Computed values

* β-silicon nitride, Sb replacing Si, charge 0, spin 1/2, about Cs symmetry, nucleus: N with 2 Si at 1.67 to 1.70 Å and 1 Sb at 2.03 Å, 2.03 Å from the atom with the most spin, mean of 2 alike: HSE06 hybrid DFT (remark: this charge is never the stable one) isotropic hyperfine parameter A_iso of ¹⁴N 74.3 MHz, ¹⁴N dipolar HFCC A_dip (A∥ = A_iso + 2A_dip) 11.2 MHz, ¹⁴N NQCC -2.07 MHz, nuclear quadrupole coupling asymmetry η 0.43, atomic spin population (Voronoi partitioning) 0.214 electrons, s contribution to the site's PAW-sphere spin magnetisation 0.026 electrons
* AlN (aluminum nitride), O replacing N next to a vacant Al site, charge +1, spin 3/2, about Cs symmetry, nucleus: N with 3 Al at 1.88 to 1.90 Å, with the most spin, mean of 3 alike: DD-PBE0 on HSE06 geometries (remark: a state with opposed spins is lower; the ground state is unsure) isotropic hyperfine parameter A_iso of ¹⁴N 8.46 MHz, ¹⁴N dipolar HFCC A_dip (A∥ = A_iso + 2A_dip) 12.6 MHz, ¹⁴N NQCC 5.74 MHz, atomic spin population (Voronoi partitioning) 0.853 electrons
* sinoite (disilicon dinitride oxide), F replacing O next to a vacant N site, charge +1, spin 1/2, about C1 symmetry, nucleus: N with 3 Si at 1.70 to 1.71 Å, 1.7 Å from the atom with the most spin: PBEsol on HSE06 geometries (remark: this charge is never the stable one) isotropic hyperfine parameter A_iso of ¹⁴N 16.8 MHz, ¹⁴N dipolar HFCC A_dip (A∥ = A_iso + 2A_dip) 2.12 MHz, ¹⁴N NQCC -2.12 MHz, atomic spin population (Voronoi partitioning) 0.044 electrons
* wurtzite GaN in P63mc, interstitial N, charge +2, spin 1/2, about C1 symmetry, nucleus: N with 4 Ga at 1.88 to 1.96 Å, 3.69 Å from the atom with the most spin: HSE06 hybrid DFT isotropic hyperfine parameter A_iso of ¹⁴N 5.29 MHz, ¹⁴N dipolar HFCC A_dip (A∥ = A_iso + 2A_dip) 1.41 MHz, ¹⁴N NQCC 0.59 MHz, nuclear quadrupole coupling asymmetry η 0.66, atomic spin population (Voronoi partitioning) 0.025 electrons, s contribution to the site's PAW-sphere spin magnetisation 0.002 electrons
* alpha-quartz SiO2 in P3221, N on O's site next to interstitial Cu, charge +2, spin 1, about C1 symmetry, nucleus: N with 2 Si at 1.76 to 1.77 Å and 1 Cu at 1.85 Å, part of the defect and with the most spin: r2SCAN on HSE06 geometries (remark: in a test radical the isotropic part was over 25% off the all-electron value) isotropic hyperfine parameter A_iso of ¹⁴N 33.4 MHz, ¹⁴N dipolar HFCC A_dip (A∥ = A_iso + 2A_dip) 16.8 MHz
* BN in F-43m, vacancy of B, charge -2, spin 1/2, about C3v symmetry, nucleus: N with 3 B at 1.52 Å, with the most spin: r2SCAN on HSE06 geometries (remark: in a test radical the isotropic part was over 25% off the all-electron value) isotropic hyperfine parameter A_iso of ¹⁴N 71.1 MHz, ¹⁴N dipolar HFCC A_dip (A∥ = A_iso + 2A_dip) 33.9 MHz